First-principles data

Task: estimate the DD-r2SCAN result for the B–B complex (B_{Si}–B_{C}) in 4H-SiC (lowest-energy structure taken separately for each charge) (remark: not checked against measurements).
Answer: lowest principal value of the elastic dipole (positive if it expands the crystal) (charge 0) -1.2 eV, middle principal value of the elastic dipole (positive if it expands the crystal) (charge 0) 0.6 eV and highest principal value of the elastic dipole (positive if it expands the crystal) (charge 0) 1.5 eV

Task: estimate the r2SCAN+rVV10 result for the reaction GeCl2(g) → GeCl2* (addition to dangling bonds; the Ge atom bridges the two sites) at the two atoms of one dimer (bare Si and bare Si) on otherwise hydrogen-covered silicon (001)-(2×1) surface (2.36 nm² surface cell).
Answer: zero-point correction to the activation barrier (from the adsorbed state) -0.02 eV, zero-point correction to the transition-state energy (relative to the separated reactants) 0.02 eV and zero-point correction to the reaction energy (from the separated reactants to the product) 0.05 eV

Q: What does LDA on r2SCAN geometries give for 1/6[11-2](111) slip in Ge (#227) (glide set, 3% tensile strain normal to the slip plane, including the work done against the constant normal stress) (remark: not checked against measurements)?
A: The unstable stacking fault energy (relaxed only along the normal) is 1370 mJ/m² and the fault energy after the whole slip (relaxed only along the normal) is 62.6 mJ/m².

Task: estimate the r2SCAN+rVV10 result for the reaction O-Ti(OiPr)3* + H2O → O-Ti(OH)(OiPr)2* + iPrOH (co-reactant's ligand exchange; following O-H* + Ti(OiPr)4 → O-Ti(OiPr)3* + iPrOH; the grafted Ti is bonded to one O and one OH of the surface) on hydroxylated anatase TiO2(001), with 4.7 terminal OH per nm² (1.28 nm² cell) (remark: other bonds change too; the saddle covers only a later part of the step).
Answer: lower bound on the transition state's imaginary frequency 438 cm-1

Q: What does r2SCAN+rVV10 give for polar orthorhombic (Pca21) ZrO2 with Al on 6.25% of the cation sites and compensating vacancies on 1.56% of the O sites ((111) film at 0% biaxial strain, one quasi-random Zr30Al2O63 cell)?
A: The mean Born effective charge of Al is 3.37 e, the mean Born effective charge of Zr is 5.33 e and the mean Born effective charge of O is -2.64 e.

Q: What does ωB97M(2)//PBE0-D3(BJ) give for the gas-phase reaction Al(CH3)3 → Al(CH2)(CH3) + CH4 (remark: the same calculation in ωB97M-V missed its lab check on main-group barriers)?
A: The activation enthalpy at 298 K (one step) is 325.3 kJ/mol.

Task: estimate the ωB97M-V//ωB97X-D3(BJ) result for the B(OH2) + H⁻ channel of DEA to gaseous BH(OH2) (remark: not checked against measurements; a structure keeps a stray imaginary mode; the neutral has a lower form).
Answer: thermochemical threshold energy at 0 K 2.89 eV

Q: What does HSE06 on r2SCAN+rVV10 geometries give for rock salt-type Al0.75Sc0.25N:Y (2.08% of cations) (zero pressure, one Al35Sc12YN48 SQS) (remark: not checked against measurements)?
A: The highest filled level relative to the wurtzite phase's (aligned at the anions) is 1.20 eV and the lowest empty level relative to the wurtzite phase's (aligned at the anions) is -0.87 eV.

Task: estimate the ωB97M-V//r2SCAN+rVV10 result for the reaction O-H* + Ru(EtCp)(NC4H4) → O-Ru(NC4H4)* + EtCpH (Ru(EtCp)(NC4H4) = (ethylcyclopentadienyl)(pyrrolyl)ruthenium) on amorphous SiO2 with 4.1 OH per nm² (1.45 nm² cell) (remark: not checked against measurements; one patch of a glass that a learned potential made; the reference surface relaxed to a lower form; the slab has a lower form).
Answer: reaction energy (from the separated reactants to the adsorbed products) 0.30 eV, reaction energy (from the separated reactants to the separated products) 2.30 eV, reaction energy (from the separated reactants to the separated products, with the surface annealed) 1.75 eV and desorption energy of the gaseous product 2.00 eV

Task: estimate the RPBE result for WSi2 (I4/mmm) (C11b structure, under a constant hydrostatic pressure of 4 GPa, in shear on (110) along [1-11], other stresses relaxed, stress and strain counted from the hydrostatic state).
Answer: true shear stress (at 21% shear strain) 27.3 GPa, true shear stress (at 24.5% shear strain) 27.8 GPa and true shear stress (at 28% shear strain) 27.1 GPa

Task: estimate the LDA result for anatase TiO2 co-doped with 1 Sc substituting for Ti and 1 interstitial H per 8 formula units (lowest-energy config. found, zero-stress cell, s.g. Cm, ideal-anatase axes a ≤ b, monodomain, const. strain, 0 K) (remark: the same calculation in r2SCAN+rVV10 missed its lab check).
Answer: mean static permittivity 38.9, static permittivity along a 49.2, static permittivity along b 44.4 and static permittivity along c 23.2

Q: What does r2SCAN give for an O atom (bonded to 3 In and 1 Zn; 3.91 Å from the defect) at interstitial H (charge -1; as H on metal; nearest metals In at 1.8 Å, Ga at 2.0 Å, Ga at 2.6 Å, Zn at 2.8 Å and In at 3.4 Å) in amorphous In-Ga-Zn oxide (In:Ga:Zn = 5:1:3) (remark: such values missed their lab check; a learned potential made the glass; usually not the lowest form at this charge)?
A: The quadrupole coupling C_Q of ¹⁷O is 2.77 MHz and the field-gradient asymmetry η is 0.17.

Q: What does PBEsol give for Si-doped monoclinic ZrO2 (P21/c) with 6.25% of cation sites substituted (in-plane cell vectors of the polar phase's (111) plane scaled by -2% biaxial strain, own orientation of lowest energy, one special quasi-random Zr30Si2O64 cell) (remark: not checked against measurements; the monoclinic phase is strongly distorted)?
A: The mean static permittivity (at fixed strain) is 23.4, the static permittivity normal to the film (at fixed strain, with its long axis at about 55° to the film's normal, its twofold axis at about 55° to the film's normal and the normal within its acute angle) is 20.8, the mean optical permittivity is 5.21, the lowest principal static permittivity (at fixed strain) is 17.6, the middle principal static permittivity (at fixed strain) is 22.6 and the highest principal static permittivity (at fixed strain) is 30.0.

Q: What does r2SCAN ΔSCF give for an O atom (bonded to 1 Ti at 1.91 Å and 2 Zr at 2.07 to 2.14 Å; bonded to the added Ti; 4.3 Å into the monoclinic ZrO2(010) from the electrode's outer plane) at Ti on Zr's site (3.0 Å into the monoclinic ZrO2(010) from the electrode's outer plane) in a stack of TiN(001)/monoclinic ZrO2(010)/TiN(001) capacitor with excess oxygen (5.5 atoms/nm²) (remark: atoms' shifts narrowly missed their lab check; one small model of the interface; the shift's zero is unsure by a few tenths of an eV)?
A: The core-level O 1s binding-energy shift (relative to the mean line 3 to 5.5 Å from the metal in the monoclinic ZrO2(010) without the defect) is -0.41 eV.

Q: What does optB88-vdW//rev-vdW-DF2 give for the formation of Ru(CH3C(O)CHC(CH2)O)(acac)* and OH* from Ru(acac)2* and O* on Ru(0001) (acac: acetylacetonate) (remark: this method puts whole depositions too far uphill)?
A: The reaction energy (each species adsorbed separately) is 0.09 eV.

Q: What does RPBE give for the bcc Mo(110) metal-to-metal contact with an interfacial layer of melt-quenched MoO2, ca. 4 Å thick (3 small samples computed, value for the lowest in energy, bottom layer written first and top layer last, close-packed atomic rows parallel) (remark: the same calculation in r2SCAN missed its lab check; a learned potential made the glass; the film has reacted with the leads; a small or negative work is unsure)?
A: The relaxed work of separation (at the weakest rigid cut) is -0.30 J/m².

Q: What does PBE0-D3(BJ)//ωB97X-D3(BJ) give for the gas-phase dissociative electron attachment e⁻ + Mo(NMe2)3 → Mo(NMe2)2 + NMe2⁻ (remark: not checked against measurements)?
A: The thermochemical threshold energy at 0 K is 2.67 eV.

Q: What does PBE0-D3(BJ)/SMD//B3LYP-D4 with no outer waters and a literature proton hydration energy give for the aqueous half-reaction [Ir(OH)5(H2O)]⁻ + e⁻ ⇌ [Ir(OH)5(H2O)]²⁻ (remark: the same calculation in ωB97M-V/SMD missed its lab check; the method's mean absolute error on like measurements is 0.38 V)?
A: The standard reduction potential vs SHE is -0.80 V.

Task: estimate the r2SCAN+rVV10 result for a free-standing (11-20) film of 10 cation layers cut from wurtzite (P63mc) ZnO (with 4 H2O taken up on each face per 29 Å² cell) (remark: not checked against measurements; some molecules are loosely bound and turn easily; sensitive to the arrangement of H; the k-mesh can miss a band edge).
Answer: ionisation energy (mean of both faces) 6.44 eV, electron affinity (mean of both faces) 4.84 eV and calculated band gap (counting any surface states) 1.6 eV

Q: What does r2SCAN give for Os on the Ga site (Os_{Ga}) in InGaZnO4 (#10) (cation-ordered supercell, global-minimum configuration found per charge state) (remark: not checked against measurements)?
A: The relaxation volume (charge +3, Fermi level at the valence band top) is 16.3 Å³ and the relaxation volume (charge +3, Fermi level at the conduction band bottom) is 25.8 Å³.

Task: estimate the PBEsol ΔSCF on r2SCAN+rVV10 geometries result for an N atom (bonded to 2 C and Ta; N-C 1.45 to 1.46 Å, N-Ta 2.04 Å; one of 2 alike) of intact adsorbed Ta(NMe2)5 on Ir(111), with a quarter layer of O in fcc hollows (2×2) (coverage 0.98 per nm²) (remark: its lab check passed, but had no case like this; at best metastable, as a reacted form is lower; the hole is probably overscreened in this small cell).
Answer: core-level N 1s binding energy (from the Fermi level, calibrated to one measured line) 397.90 eV

Q: What does ωB97M-V//ωB97X-D3(BJ) give for the gas-phase dissociative ionization e⁻ + SiHMe2Cl → SiHMe2 + Cl⁺ + 2 e⁻ (remark: not checked against measurements)?
A: The thermochemical threshold energy at 0 K is 18.01 eV.

Task: estimate the B2GP-PLYP-D3(BJ)//ωB97X-D3(BJ) result for the gas-phase ion-pair formation e⁻ + SiPhF3 → SiF3⁻ + Ph⁺ + e⁻ (remark: not checked against measurements).
Answer: thermochemical threshold energy at 0 K 10.56 eV

Q: What does r2SCAN-D4//ωB97X-D3(BJ) give for the gas-phase dissociative electron attachment e⁻ + Sn(vinyl)2 → Sn(vinyl)⁻ + C2H3 (remark: not checked against measurements)?
A: The thermochemical threshold energy at 0 K is 1.36 eV.

Task: estimate the binary-encounter-Bethe (BEB) theory on Hartree-Fock orbitals with an ωB97M-V threshold result for gaseous Si(OH)(OMe)2 (name: hydroxodimethoxosilicon) (remark: not checked against measurements).
Answer: peak total electron-impact ionization cross section 12.7 Å² and electron energy at the peak of the ionization cross section 85 eV

Task: estimate the r2SCAN result for the bcc Mo(110) / B32 LiAl(110) junction (layers bottom-up, 4:1 surface cells, max. strain 0.3%, close-packed directions parallel) (remark: this method missed its lab check; an idealized interface).
Answer: work of adhesion (between the lower Mo and the upper LiAl) 3.29 J/m²

Task: estimate the PBE0-D3(BJ)//ωB97X-D3(BJ) result for the gas-phase DEA reaction AlClI + e⁻ → AlCl⁻ + I (remark: not checked against measurements).
Answer: thermochemical threshold energy at 0 K 1.48 eV

Q: What does HSE06+rVV10 on r2SCAN+rVV10 geometries give for single Nb atom on free-standing monolayer 1H-MoS2 with one S of the top layer substituted by O (remark: not checked against measurements; a trap on the path costs more to leave; from below, a trap on the path costs more to leave; assumes that the spin changes freely)?
A: The barrier to pass through the sheet from where it lands (from above) is 2.24 eV and the barrier to pass through the sheet from where it lands (from below) is 1.41 eV.

Task: estimate the r2SCAN + T-matrix and Boltzmann transport result for a vacancy on the P sublattice of GaP (net charge +1 per defect, number density 1 x 10^20/cm^3, scattering by free charge carriers excluded) (remark: this method missed its lab check on dopants that give free carriers; the defect's scattering is probably a little low; a lower structure may have been missed; this charge state may not be the stable one; rough, as an atom is too loosely held to be harmonic).
Answer: lattice thermal conductivity at 200 K 27.4 W/(m K), lattice thermal conductivity at 400 K 18.5 W/(m K) and lattice thermal conductivity at 600 K 14.4 W/(m K)

Q: What does r2SCAN+rVV10 with PBEsol's Born charges and ε∞ give for CdHfO3 (#161) (remark: not checked against measurements)?
A: The static permittivity (at 0 K) is 24.

Q: What does optB88-vdW//rev-vdW-DF2 give for Al(C2H5)I surface species on an Al3Ta(110) slab with aluminum termination (remark: the same calculation in rev-vdW-DF2 missed its lab check)?
A: The formation energy (against Al(s), CH4(g), HI(g) and H2(g)) is -0.90 eV.

Q: What does rev-vdW-DF2 give for Ti(CH3CH(CH3)O)(NH3) adsorbed on N/Ti-terminated TiN(100)?
A: The shortest bond from adsorbate Ti to surface N is 1.90 Å, the shortest bond from adsorbate Ti to surface Ti is 2.88 Å, the shortest bond from adsorbate O to surface Ti is 2.17 Å, the C-C bond length within the adsorbate is 1.52 Å, the Ti-O bond length within the adsorbate is 1.91 Å and the C-O bond length within the adsorbate is 1.43 Å.